Calculated properties

## Ga₆Pd₇Sc₄ [Im3̄m]
r²SCAN results
wavelength (dip in reflectance): 420 nm
reflectance (dip in reflectance): 39 %